First-principles data

Within r²SCAN+rVV10, a surface O atom (bonded to 5 La; 3.3 Å below the adsorbate-free surface's top heavy atom) beside reacted Cl2 (split into 2 × Cl (on La)) on hydroxylated hexagonal La2O3(0001), with 10.0 OH per nm² (coverage 0.83 per nm²) (remark: one of several forms of this termination; the surface is metastable, as it has a lower form; other products may be lower) is found to have a shortest O–La bond length of 2.41 Å and a longest O–La bond length of 3.03 Å.